Simulation summary

Ru$_2$Mo, thin film exposing the (0001) face, about 13 Å thick by PBEsol+SOC => vacuum work function 4.72 eV
W2C in P-31m, (11-20) surface, 7.8 Å film by HSE => vacuum work function 3.83 eV; vs experiment: W2C (phase not stated): work function = 4.58 eV (Richardson value, A = 190 A/cm2K2, thermionic emission)
Al$_5$IrFe$_4$, thin film exposing the (110) face, about 8 Å thick by BEEF-vdW => vacuum work function 4.83 eV
tetragonal Ru$_4$WV$_5$ in P4/mmm, (110) facet, 6.3 Å film by BEEF-vdW => vacuum work function 4.86 eV
monoclinic Sc$_6$Se$_2$S$_3$ in C2/m, (010) facet, 16.4 Å film by SCAN+rVV10 => vacuum work function 3.35 eV
orthorhombic ZnSr in Pnma, (001) facet, 15.5 Å film by WC => vacuum work function 2.71 eV
BaPd2InGe in P4/nmm, (100) surface, 9.0 Å film by HSEsol => vacuum work function 3.34 eV
BaAl2Sn2 in P4/nmm, (100) surface, 10.1 Å film by HSE => vacuum work function 3.67 eV